Compound, Space group, experiment, Functional, Remark, Result
InGaAlAs3, Cm, -, MACE-MPA-0 (machine-learned potential), -, VRH shear modulus G 27.86 GPa; Young's modulus (Voigt–Reuss–Hill average) 72.61 GPa
rosiaite-type nickel antimonate, P-31m, -, PBEsol, -, VRH shear modulus G 68.62 GPa; Young's modulus (Voigt–Reuss–Hill average) 178.2 GPa; single-crystal elastic constant C11 307.1 GPa; single-crystal elastic constant C12 148.7 GPa; single-crystal elastic constant C13 82.46 GPa; single-crystal elastic constant C33 171.6 GPa
Li2O6TiW, R3, -, PET-OMat-S (machine-learned potential), -, VRH shear modulus G 34.75 GPa; Young's modulus (Voigt–Reuss–Hill average) 91.78 GPa; single-crystal elastic constant C11 220.3 GPa; single-crystal elastic constant C12 97.06 GPa; single-crystal elastic constant C13 19.94 GPa; single-crystal elastic constant C33 119.1 GPa
body-centered cubic titanium, -, "shear modulus = 15.3 GPa (β (bcc), 1273 K, average computed from measured single-crystal constants); Ti (P63/mmc): Poisson's ratio = 0.34 (>99% purity); Ti (hcp, P63/mmc): Young's modulus = 110 GPa", SevenNet-0 (machine-learned potential), doubtful: the cell is unstable against strain in DFT, VRH shear modulus G 7.10 GPa; Young's modulus (Voigt–Reuss–Hill average) 20.77 GPa; Poisson's ratio νH in the Hill approximation 0.463